compound & symmetry & system & theory & remark & result & observed \\
\hline
Pd$_6$ZnSi(100) slab & I4/mmm & film thickness 4.0 Å & r2SCAN+rVV10 & doubtful & density of states within about 0.2 eV of the Fermi level 0.477 states/eV per atom & - \\
Y$_3$PtPd$_2$Sn$_3$(10$\bar{1}$0) slab & P$\bar{6}$2m & film thickness 19.3 Å & DFT-r2SCAN & - & mean distance to the nearest neighbour 2.841 Å; distance between the film's outermost nuclei 17.85 Å; shortest distance between two atoms 2.724 Å & - \\
fergusonite gadolinium tantalate & C2/c & vanadium-for-Ta substitution, on 1 of 4 sublattice sites & DFT-PBEsol & - & net spin moment of the cell 28 μB; largest spin moment on one atom 6.878 μB & - \\
Cd$_2$ZnSeTe$_2$(100) slab & I$\bar{4}$m2 & film thickness 4.4 Å & HSEsol & - & electron affinity 3.31 eV & - \\
YCuS$_2$ & Pnma & - & DFT-PBEsol & - & calculated smallest direct gap 1.626 eV & - \\
silver indium sulfide(100) slab & Pmn2$_1$ & film thickness 8.2 Å & DFT-PBEsol & - & calculated band gap 1.16 eV & bulk AgInS2 (chalcopyrite, I-42d): band gap 1.9 eV (direct, at unspecified low temperature, electroreflectance) \\
rubidium silver bismuth chloride(100) slab & I4/m & film thickness 14.6 Å & DFT (LDA) & - & electron affinity 4.03 eV & - \\
Ga2Al2PAs3 & Amm2 & Sn substituting for Al (next to 2 As and 2 P), 1 in 8 & DFT-r2SCAN & - & lattice constant a 4.033 Å; lattice constant b 7.966 Å; lattice constant c 11.27 Å; mean distance from the doped site to its 4 nearest neighbours 2.623 Å; change in volume per atom 1.973 % & - \\
Hf2TlC & P63/mmc & - & DFT-PBEsol & - & formation energy -0.71 eV per atom & - \\
Cs$_4$RhO$_4$(100) slab & I4/m & film thickness 8.6 Å & DFT-PBEsol & not the ground state & surface energy 0.33 J/m² & - \\
TaIr$_7$ & Fm$\bar{3}$m & $\mathrm{Va_{Ir}}^{0}$ center (next to 10 Ir and 2 Ta), cell size N$_{atoms}$ = 32 & DFT-PBEsol & - & density of states within about 0.4 eV of the Fermi level 0.788 states/eV per atom & - \\
Ni$_2$Zn$_3$Ge & Fd$\bar{3}$m & $\mathrm{Pt_{Ni}}$ center, on 1 of 8 sublattice sites & PBEsol+DMFT & - & largest lasting moment of a d shell in the paramagnet 0.041 μB; largest instantaneous moment of a d shell 0.925 μB & - \\
CuGaSiSe$_4$ & I$\bar{4}$ & - & mBEEF & - & calculated widest gap near the Fermi level 1.964 eV; calculated gap between filled and empty levels 1.964 eV & - \\
Mn$_4$AlGe & Pmc2$_1$ & - & rev-vdW-DF2 & doubtful: the cells may differ in a second way, such as a distortion that only some of them made, so their differences needn't come from the stated change & density of states within about 0.4 eV of the Fermi level 1.030 states/eV per atom; spin polarisation near the Fermi level -9.78 %; largest spin moment on one atom 2.492 μB & - \\
LaPd4Ag2 & I4/mmm & In substituting for Ag, 1 in 8 & MACE-MPA-0 (machine-learned potential) & - & substitution energy -1.18 eV & - \\
Ba$_4$CaAl$_5$Sn & P$\bar{6}$m2 & $\mathrm{Va_{Ba}}^{0}$ center (14-fold site), 33-atom host supercell, chemical potentials taken from the elemental phases & DFT (LDA) & doubtful: it includes the strain energy of another functional's geometry & formation energy 2.17 eV & - \\